lutetium bismuth zirconium oxide Lu15BiZr16O56 (No. 5)
functional: hybrid DFT (HSE06)
calculated electronic band gap Eg with SOC included: 4.42 eV

Ca15MgGe16N32 (No. 82)
functional: r²SCANh
calculated electronic band gap Eg with SOC included: 3.96 eV
D_calc: 4.47 g/cc
energy above the convex hull of competing phases: 20 meV/atom

Cd8Ga8P8OS7 (P1)
functional: r²SCANh
calculated electronic band gap Eg with SOC included: 1.95 eV
D_calc: 4.63 g/cc
energy above the convex hull of competing phases: 59 meV/atom

CaRu15C64O64 (No. 12)
functional: hybrid DFT (HSE06)
calculated electronic band gap Eg with SOC included: 1.84 eV

magnesium cadmium zinc sulfide Mg24CdZn7S32 (No. 215)
functional: r²SCANh
calculated electronic band gap Eg with SOC included: 4.13 eV
D_calc: 2.57 g/cc
energy above the convex hull of competing phases: 34 meV/atom

radium strontium niobium oxide RaSr7Nb16O32 (No. 8)
functional: r²SCANh
calculated electronic band gap Eg with SOC included: 1.75 eV
D_calc: 6.24 g/cc
energy above the convex hull of competing phases: 14 meV/atom

Ag8Cd4GeSi3S16 (I-4m2)
functional: r²SCANh
calculated electronic band gap Eg with SOC included: 1.92 eV
D_calc: 4.59 g/cc
energy above the convex hull of competing phases: 16 meV/atom

Be16Si16As31N (No. 5)
functional: r²SCANh
calculated electronic band gap Eg with SOC included: 1.62 eV
D_calc: 4.13 g/cc
energy above the convex hull of competing phases: 39 meV/atom

Mg3Zn12GeTe16 (I-4m2)
functional: HSEsol
calculated electronic band gap Eg with SOC included: 1.12 eV
D_calc: 5.24 g/cc
energy above the convex hull of competing phases: 43 meV/atom

potassium gold sulfide KAu31S16 (No. 166)
functional: B3LYP
calculated electronic band gap Eg with SOC included: 2.92 eV
D_calc: 8.57 g/cc
energy above the convex hull of competing phases: 11 meV/atom

magnesium mercury cadmium telluride Mg4HgCd11Te16 (No. 121)
functional: HSEsol
calculated electronic band gap Eg with SOC included: 1.49 eV
D_calc: 5.48 g/cc
energy above the convex hull of competing phases: 3 meV/atom

Ba8Bi15PO48 (P312), gap: HSE06, wavelength: 589, thickness: 500
functional: HSE06 (with r²SCAN's spin-orbit coupling added)
calculated electronic band gap Eg with SOC included: 2.34 eV
calculated direct–fundamental bandgap difference ΔEg with spin-orbit coupling (SOC): 0.03 eV